1. inward N diffusion at the C54 TiSi2(131) surface with Si/Ti termination, axes a < b < c, the most weakly bound atom of an adsorbed layer of 5.4 N atoms/nm² (4 per cell), with the others left on the surface, from its most stable site up to 2.15 Å deep to that 2.15 to 4.3 Å deep: RPBE on rescaled rev-vdW-DF2 geometries (remark: not checked against measurements; metastable, as a structure with a displaced host atom lies lower) overall energy barrier without zero-point correction 1.90 eV
2. hydroxylated β-Ga2O3(010), with 5.8 terminal OH and 5.8 bridging OH per nm², reaction O-Ga(NMe2)2* + H2O → O-Ga(NMe2)(OH)* + HNMe2 (co-reactant's ligand exchange; following O-H* + Ga(NMe2)3 → O-Ga(NMe2)2* + HNMe2; the grafted Ga is bonded to one O and one OH of the surface), 1.37 nm² cell: HSE06-D3(BJ)//r2SCAN+rVV10 (remark: r2SCAN+rVV10 missed its lab check on barriers; a higher saddle may lie on the way; other bonds change too; the path ends above the lowest product, and the step's own rise may be far lower; the saddle covers only a later part of the step) energetic span of the reaction path, desorption included (largest rise from any state to a later one) 0.81 eV
3. O penetration into Ti5Si3(0001) (Si/Ti termination), the most weakly bound atom of an adsorbed layer of 10.4 O atoms/nm² (5 per cell), with the others left on the surface, from its most stable site on the surface to that up to 2.15 Å deep: r2SCAN+rVV10 on rescaled rev-vdW-DF2 geometries (remark: not checked against measurements; the slab may have a lower magnetic state; metastable, as a structure with one of the layer's atoms under the surface lies lower; the saddle leads to a state with another adatom moved) overall energy barrier without zero-point correction 0.75 eV
4. HfF4(100) with one added HfF4 unit, ligand transfer F* + SiHCl(CH3)2 → Cl* + SiHF(CH3)2, which hands Cl to the added Hf atom (originally bonded to 6 F), 1.52 nm² cell: rev-vdW-DF2//r2SCAN+rVV10 (remark: r2SCAN+rVV10 missed its lab check on barriers; a more strongly bound state lies off this path) effective barrier including desorption, defined as the largest rise from any state to a later state 0.73 eV
5. inward diffusion of N at the Al-terminated Al3Ti(110) surface, 1.4 N atoms/nm², from its most stable site up to 2.15 Å deep to that 2.15 to 5 Å deep: BEEF-vdW on rescaled rev-vdW-DF2 geometries (remark: not checked against measurements) overall energy barrier without zero-point correction 1.51 eV
6. AlF3/α-AlF3(01-12) with one AlF3 unit added, ligand transfer F* + Al(CH3)3 → CH3* + AlF(CH3)2, which hands CH3 to the added Al atom (originally bonded to 5 F; already with 2 CH3 in place of as many F), 1.92 nm² cell: ωB97M-V//r2SCAN+rVV10 (remark: r2SCAN+rVV10 missed its lab check on barriers; a lower path may exist; other bonds change too; the product has a lower form; the saddle may be that of another motion) effective barrier including desorption, defined as the largest rise from any state to a later state 3.28 eV
7. chlorine diffusion from below toward the Cu(100) surface, 1.7 Cl atoms/nm², from its most stable site 2.15 to 4.3 Å deep to that on the surface: RPBE on rescaled rev-vdW-DF2 geometries (remark: not checked against measurements; metastable, as a structure with a displaced host atom lies over 1 eV lower; a lower route may have been missed; the saddle leads to a state with a displaced host atom) overall energy barrier without zero-point correction 0.08 eV
8. α-cristobalite SiO2(101) surface with a single-silanol density of 4.9 nm⁻², reaction O-MoCl4* + iPrOH → O-MoCl3(OiPr)* + HCl (co-reactant's ligand exchange; following O-H* + MoCl5 → O-MoCl4* + HCl; the grafted Mo is bonded to one O of the surface), 1.63 nm² cell: HSE06-D3(BJ)//r2SCAN+rVV10 (remark: r2SCAN+rVV10 missed its lab check on barriers; the path ends above the lowest product, and the step's own rise may be far lower) energetic span of the reaction path, desorption included (largest rise from any state to a later one) 1.21 eV